DFT results

Br7Li2Mn2 in C2/m by r²SCAN+U+rVV10 -> energy of formation -1.2 eV/atom
Cr2FeIr3 in Cmmm by DFT-r2SCAN -> plasma frequency 4.03 eV, rms Fermi velocity 3.62 ×10⁵ m/s, resistivity times mean free path 11.7 ×10⁻¹⁶ Ω m², lowest plasma frequency 3.17 eV, highest plasma frequency 4.72 eV, resistivity times mean free path along best axis 8.70 ×10⁻¹⁶ Ω m²
FeIr4Rh2Ru in P4/mmm by DFT-r2SCAN -> calculated band gap with spin-orbit coupling 0.00 eV
AgLa2RuZn in P21/m by DFT-r2SCAN -> field gradient Vzz (Zn) -5.86 ×10²¹ V/m², field gradient's asymmetry (Zn) 0.11, quadrupole coupling size (Zn) 17.3 MHz, highest NQR line (Zn) 5.17 MHz
Al2Cl8Co in C2/c by r²SCAN+U+rVV10 -> electron density of states mass 22 m_e, effective density of conduction states at 300 K 2.6e+21 per cm³, distance to the next conduction band of its spin 0.64 eV, hole mass 6.2 m_e, hole density of states mass 6.0 m_e, effective density of valence states at 300 K 3.7e+20 per cm³
C2NiO4 in P21/c by r²SCAN+U -> mean spins with what they induce (Ni) 2 μB
La2MnPd3Sb4 in P-4m2 by DFT-r2SCAN -> field gradient Vzz (La) 3.73 ×10²¹ V/m², field gradient's asymmetry (La) 0.13, quadrupole coupling size (La) 18.6 MHz, highest NQR line (La) 3.97 MHz, field gradient Vzz (Mn) -1.12 ×10²¹ V/m², field gradient's asymmetry (Mn) 0.00
CuInPd6 in P4/mmm by DFT-r2SCAN -> elastic constant (C11) 196 GPa, elastic constant (C12) 153 GPa, elastic constant (C13) 158 GPa, elastic constant (C33) 193 GPa, elastic constant (C44) 69.9 GPa, elastic constant (C66) 63.0 GPa
Rh2Sn3Y2 in C2/m, 119Sn Mössbauer parameters by DFT-r2SCAN -> mean isomer shift against CaSnO3 or SnO2 1.70 mm/s
Ba2CuPd6Si in C2/m by DFT-r2SCAN -> states at the Fermi level 0.33 per eV per atom
ZnMnCl6 in P-31m by r²SCAN+U+rVV10 -> hole mass (in the ab plane) 2.4 m_e, hole mass (along c) 3.4 m_e
PPt3Sr in P4mm by DFT-r2SCAN -> permittivity at 633 nm (ε1) -3.4, permittivity at 633 nm (ε2) 18
IrO9Sc2Sr3 in P-3m1 by DFT-r2SCAN -> energy of formation -2.8 eV/atom
Ag3Al2Ca in P6/mmm by DFT-r2SCAN -> reflectance (450 nm) 52 %, reflectance (550 nm) 58 %, reflectance (633 nm) 57 %, reflectance (650 nm) 58 %
FeMo4O15Sr5 in P1 by r²SCAN+U -> net moment 0.0 μB/atom
EuGe2Ru2 in I4/mmm by DFT-r2SCAN -> nearest neighbours (Ru–Ge) 2.43 Å, nearest neighbours (Eu–Ru) 3.31 Å
Br8KRb2U in P2/m by r²SCAN+U -> site moments (U) 1.27 μB
CSi2SrW2 in P4/mmm by DFT-r2SCAN -> mean interband ε2 from 800 to 2500 nm 20
C12H12CdI2N2 in C2/c by r²SCAN+rVV10 -> elastic constant (C44) 2.4 GPa, elastic constant (C55) 11.9 GPa, elastic constant (C66) 2.2 GPa, elastic constant (C15) 3.4 GPa, elastic constant (C25) -1.7 GPa, elastic constant (C35) 3.5 GPa
CoNbP2 in Pnma by DFT-r2SCAN -> interband ε2 (3 eV) 14, interband ε2 (5 eV) 15
Pd5Pt in C2/m by DFT-r2SCAN -> site moments (Pt) 0.50 μB
C3Ga3Nb2Zr4 in C2/c by DFT-r2SCAN -> elastic constant (C44) 103 GPa, elastic constant (C55) 102 GPa, elastic constant (C66) 102 GPa, elastic constant (C15) 0.0 GPa, elastic constant (C25) 0.9 GPa, elastic constant (C35) 0.6 GPa
Cu2La3Sn2 in Immm by DFT-r2SCAN -> net moment 0.1 μB/atom
La2PdPt3As4 in P-4m2 by DFT-r2SCAN -> mean Bader basin volume (La) 21.3 Å³, mean Bader basin volume (Pd) 18.6 Å³, mean Bader basin volume (Pt) 21.6 Å³, mean Bader basin volume (As) 17.9 Å³